When Cs3Br3F (C2/m) is calculated with r2SCAN+rVV10, the E(VB) − E(VB−1) is 0.05 eV. We ran r²SCAN on SrAgSn3 (I4mm, #107) and found that its colour parameter L* is 80, its colour parameter a* is -1, its color parameter b* is -3 and its chroma C* is 3. We ran r²SCAN on CaNi2Zn9 (P6/mmm, #191) and found that its Ca 3d projected DOS at the Fermi level (states/eV per Ca atom) is 0.51, its Ni 3d projected DOS at the Fermi level (states/eV per Ni atom) is 0.64 and its Zn 3d projected DOS at the Fermi level (states/eV per Zn atom) is 0.008. When Sm4Mg7Ge6 (C2/m, #12) is calculated with r²SCAN, the volume is 22.4 Å³ per atom.